First-principles data

Within MACE-MPA-0+D3(BJ) (machine-learned potential), the Al3PAs2 (11-20) surface (P3m1) (d_slab = 8.0 Å) is found to have a surface formation energy of 0.9 J/m2. Sc2InGa3Al6P12 (P1) was studied in r²SCAN (remark: doubtful: it includes the strain energy of another functional's geometry), where its ΔH_f equals -0.7 eV atom⁻¹. the hcp Re (11-20) surface (d_slab = 4.1 Å) was studied in PBE (remark: doubtful: it includes the strain energy of another functional's geometry), where its surface formation energy equals 3.5 J/m2. Within LAK, the Sr3P4 (010) surface (Fdd2) (d_slab = 12.9 Å) is found to have a calculated lowest direct band-gap energy E_dir of 1.278 eV. Within LDA, In3Ga3Al2N8 (Cm) (remark: doubtful: it includes the strain energy of another functional's geometry) is found to have a ΔH_f of -0.7 eV atom⁻¹. Within PBE, the InNbSi2 (11-20) surface (R3m) (d_slab = 6.9 Å) is found to have a calculated E_g of 0.0 eV. A neutral Ga vacancy in Cu2InGaO4 (Pmma) (32-atom cell) was studied in HSE06, where its calculated HOMO-LUMO gap equals 0.000 eV, its total spin moment per cell equals 3 μB and its maximum local spin moment equals 0.277 μB. HfZrN2 (P4/mmm) was studied in PET-OMat-S (machine-learned potential), where its elastic-constant Debye temperature T_D equals 516.9 K. WRuO4 (P-42_1m) was studied in PBEsol (remark: without LO-TO splitting), where its ω_max(Γ) equals 839 cm-1. Within PBEsol, the PdSeS (001) surface (P2_1/c) (d_slab = 5.8 Å) is found to have an ionization potential of 5.3 eV. Ge3Si5 (Cm) was studied in PBEsol, where its density equals 3.526 g/cm³, its average nearest-neighbor distance equals 2.371 Å and its mean separation ⟨d⟩ between germanium and its 4 closest neighbors equals 2.413 Å. Within SevenNet-l3i5 (machine-learned potential), LaYO3 (P2/m) is found to have a ΔH_f of -3.4 eV atom⁻¹. Within LDA, the TiPtSi2 (010) surface (Pmc2_1) (d_slab = 4.7 Å) is found to have a density of states within about 0.2 eV of the Fermi energy of 0.830 states/eV per atom. Within PET-OMat-S+D3(BJ) (machine-learned potential), the TaNbSb2 (010) surface (Imm2) (d_slab = 5.6 Å) is found to have a surface formation energy of 2.0 J/m2. A neutral Te monovacancy (V_Te) in Sn2S2SeTe (P3m1) (24-site supercell, all Δμ = 0 relative to the elemental phases) was studied in PBE+D3(BJ), where its formation enthalpy equals 0.6 eV. Within r²SCAN, a Bi atom occupying a Te lattice site (Bi_Te) (site 1 of 2) in Y4SeSTe4 (Imm2) (1 of 12 replaced) is found to have a total spin moment per cell of 1 μB and a maximum local spin moment of 0.241 μB. The (100) surface of HfGeO4 (I-4m2) (7.7 Å film) was studied in LDA, where its ionization potential equals 7.0 eV. The (010) surface of M'-YTaO4 (P2/c) (16.3 Å film) was studied in SevenNet-0 (machine-learned potential), where its surface formation energy equals 0.6 J/m2. the SrPtSi (001) surface (P2_13) (d_slab = 9.8 Å) was studied in PBE, where its density of states within about 0.2 eV of the Fermi energy equals 0.537 states/eV per atom. Within PBE, a neutral Cr vacancy in MgCr2O4 (I41/amd) (28-atom cell) is found to have a calculated HOMO-LUMO gap of 0.000 eV. Neutral Cu on the Ge site (Cu_Ge) in Cu3Ge (P-6m2) (36-atom simulation cell) was studied in PBEsol (remark: doubtful), where its density of states within about 0.4 eV of the Fermi energy equals 0.321 states/eV per atom. the ScAg2Al (110) surface (Fm-3m) (d_slab = 9.2 Å) was studied in PBEsol, where its average nearest-neighbor distance equals 2.777 Å, its height difference between the highest and lowest nuclei in the film equals 7.085 Å and its minimum nearest-neighbour distance equals 2.746 Å. ScTaGe4 (F222) was studied in r²SCAN (remark: doubtful: it includes the strain energy of another functional's geometry), where its ΔH_f equals -0.3 eV atom⁻¹. A freestanding sheet of MgI2 was studied in HSE06+D3(BJ), where its electron affinity χ equals 2.5 eV.